Computed values

Within PBE, neutral Ge on the S site in a sheet of GeS (32-atom cell, S-rich) is found to have a formation energy of 2.69 eV.
Within PBE, a neutral Cr-on-P antisite (next to 1 Nb, 8 P and 5 W) in NbW2CrP2 (space group P4mm) (24-atom cell, from the pure elements) is found to have a formation energy of 1.88 eV.
Within optB86b-vdW, the neutral Si vacancy in rhombohedral C2SiTa (space group R3m) (28-atom cell, from the pure elements) (remark: doubtful: it includes the strain energy of another functional's geometry) is found to have a formation energy of 3.61 eV.
Neutral S on the Sn site (next to 3 Se) in rhombohedral Ge2SSe3Sn2 (space group R3m) (32-atom cell, from the pure elements) was studied in SevenNet-l3i5 (machine-learned potential), where its formation energy equals 1.67 eV.
Within r2SCAN+D4, the neutral S vacancy in trigonal Ga3InSSe3 (space group P3m1) (under +2% of biaxial strain in the (0001) plane (on the ordered crystal's own axes), 32-atom cell, from the pure elements) (remark: doubtful: it includes the strain energy of another functional's geometry) is found to have a formation energy of 3.79 eV.
The neutral Ge vacancy (site 2 of 3) in rhombohedral ordered Si0.125Ge0.875 (space group R3m) (under +1.6% of biaxial strain in the (111) plane, 32-atom cell, Si-rich) was studied in SevenNet-l3i5 (machine-learned potential), where its formation energy equals 1.87 eV.
Within PET-OMat-S (machine-learned potential), a neutral C vacancy in Cr2GaC MAX phase (space group P63/mmc) (32-atom cell, from the pure elements) is found to have a formation energy of 1.09 eV.
Neutral Co on the Al site (8-fold site) in tetragonal Al4Co3Ru (space group P4/mmm) (32-atom cell, from the pure elements) was studied in PET-OMat-S (machine-learned potential), where its formation energy equals 1.79 eV.
The neutral Cd vacancy (next to 4 S) in trigonal Cd5HgS5Se (space group P31m) (36-atom cell, from the pure elements) was studied in PBEsol (remark: doubtful), where its formation energy equals 3.81 eV.
A neutral S vacancy (site 3 of 3) in Mo2S3Se (space group P3m1) (24-atom cell, from the pure elements) was studied in LDA (remark: doubtful: it includes the strain energy of another functional's geometry), where its formation energy equals 3.50 eV.
The neutral Zn vacancy (next to 1 S and 3 Se) in trigonal ordered ZnS0.5Se0.5 (space group P3m1) (36-atom cell, from the pure elements) was studied in PBE, where its formation energy equals 3.21 eV.
Within MACE-MPA-0 (machine-learned potential), neutral P on the As site in orthorhombic AlAsInP (space group Pmm2) (32-atom cell, from the pure elements) is found to have a formation energy of -0.16 eV.
A neutral C-on-N antisite in Hf2CN (space group R-3m) (28-atom cell, from the pure elements) was studied in PBE (remark: doubtful: it includes the strain energy of another functional's geometry), where its formation energy equals 1.63 eV.
Within PBEsol, neutral C on the Sn site (site 1 of 2) in triclinic CSi7Sn2 (space group P1) (30-atom cell, from the pure elements) is found to have a formation energy of 0.83 eV.
Neutral interstitial Mg in tetragonal Mg2N4SiSn (space group I-4) (32-atom cell, from the pure elements) was studied in SCAN (remark: doubtful: it includes the strain energy of another functional's geometry), where its formation energy equals 4.74 eV.
Within PET-MAD-S 1.6 (machine-learned potential), neutral Si on the C site (next to 1 Hf and 3 Si) in tetragonal C5HfSi4 (space group I-4) (40-atom cell, from the pure elements) is found to have a formation energy of 4.10 eV.
Within MACE-MPA-0 (machine-learned potential), the neutral C vacancy in cubic CTi2 (24-atom cell, C-rich) is found to have a formation energy of 2.61 eV.
Within PBEsol+D3(BJ), the neutral Cl vacancy in orthorhombic ClLi (space group Immm) (under -2% of biaxial strain in the (110) plane, 32-atom cell, Li-rich) (remark: doubtful: it includes the strain energy of another functional's geometry) is found to have a formation energy of 0.97 eV.
Within PET-OMat-S (machine-learned potential), neutral Sr on the Zr site in tetragonal O6SnSr2Zr (space group I4/m) (40-atom cell, from the pure elements) is found to have a formation energy of 8.30 eV.
The neutral Ga vacancy (next to 6 Ga, 4 Hf and 2 Ti) in tetragonal ordered Hf0.5Ti0.5Ga2 (space group I-4m2) (24-atom cell, from the pure elements) was studied in PBE, where its formation energy equals 1.74 eV.
Within vdW-DF, the neutral Sn vacancy in trigonal C6Si5Sn (space group P3m1) (48-atom cell, from the pure elements) (remark: doubtful: it includes the strain energy of another functional's geometry) is found to have a formation energy of 1.95 eV.
Within PBEsol, the neutral W vacancy in 2H-Se2W (24-atom cell, W-rich) (remark: doubtful: it includes the strain energy of another functional's geometry) is found to have a formation energy of 4.73 eV.
Within PBEsol, the neutral Si vacancy (next to 2 Si and 2 Sn) in orthorhombic ordered Sn0.25Si0.75 (space group Cmcm) (32-atom cell, Si-rich) is found to have a formation energy of 2.05 eV.
Neutral Mo on the Al site (next to 9 Al and 3 Nb) in rhombohedral Al10MoNb (space group R-3) (48-atom cell, from the pure elements) was studied in PBE, where its formation energy equals 0.27 eV.